Simulation summary

KNa2CeI6 (R3, rhombohedral) by r²SCAN+U -> shortest Ce–I bond length 3.16 Å, shortest Na–I bond length 3.18 Å, shortest K–I bond length 3.44 Å
Sb8Se9 (R-3m, rhombohedral) by r²SCAN+rVV10 -> shortest Sb–Se bond length 2.80 Å, shortest Sb–Sb distance 2.85 Å
La2AuN (Cmcm) by r2SCAN -> shortest La–N bond length 2.57 Å, shortest Au–Au distance 3.04 Å
CsAgLaCl5 (C2/c, monoclinic) by r²SCAN+rVV10 -> shortest Ag–Cl bond length 2.59 Å, shortest La–Cl bond length 2.77 Å, shortest Cs–Cl bond length 3.39 Å
CaReF6 (R-3) by r2SCAN -> shortest Re–F bond length 1.96 Å, shortest Ca–F bond length 2.25 Å
TlCeAuSe3 (Cmcm) by r²SCAN+rVV10 -> shortest Au–Se bond length 2.56 Å, shortest Ce–Se bond length 2.88 Å, shortest Tl–Se bond length 3.29 Å
Sr2Ag4GaSn3 (P-4m2) by r2SCAN -> shortest Ag–Sn bond length 2.72 Å, shortest Ag–Ga bond length 2.76 Å, shortest Sr–Sn bond length 3.51 Å
K2PtH6 (Fm-3m, cubic) by r2SCAN -> shortest Pt–H bond length 1.64 Å, shortest K–H bond length 2.89 Å
KAcSe4 (P4/nbm, tetragonal) by r²SCAN+rVV10 -> shortest Se–Se distance 2.40 Å, shortest Ac–Se bond length 3.20 Å, shortest K–Se bond length 3.43 Å
Sr3Mg2In (P-3m1, trigonal) by r2SCAN -> shortest Sr–Mg bond length 3.50 Å, shortest Sr–In bond length 3.51 Å
K5MnCl8 (Cmmm) by r²SCAN+U+rVV10 -> shortest Mn–Cl bond length 2.33 Å, shortest K–Cl bond length 3.04 Å
La4Rh2Pd5 (P2/m, monoclinic) by r2SCAN -> shortest Rh–Rh distance 2.70 Å, shortest Pd–Pd distance 2.74 Å, shortest Rh–Pd bond length 2.76 Å, shortest La–Rh bond length 2.86 Å, shortest La–Pd bond length 2.92 Å